fluorinated monoclinic HfO2(-111), with 18.3 F per nm², one impact of a neutral 35 eV Ar atom, incident along the normal, aimed at a point 0.1 Å from the highest Hf atom, on a line that passes 0.54 Å from F 1.8 Å above the top and 0.10 Å from Hf at the top, slab at 0 K by r2SCAN+rVV10 on r2SCAN geometries (remark: not checked against measurements; one trajectory, not a mean) => lasting energy change (of the relaxed slab and whatever left it, at rest, over the untouched slab and the free projectile) 1.86 eV
Cl/Si(100) at a coverage of 10.2 atoms/nm² (starting from the clean p(2×2) buckled-dimer surface), one impact of a neutral 25 eV Ar atom, incident along the normal, aimed at a point 0.1 Å from the highest atom, which is Cl, on a line that passes 0.10 Å from Cl 1.0 Å above the top and 1.68 Å from Si at the top, slab at 0 K by RPBE on r2SCAN geometries (remark: not checked against measurements; a longer run might end differently; one trajectory, not a mean) => lasting energy change (of the relaxed slab and whatever left it, at rest, over the untouched slab and the free projectile) 3.74 eV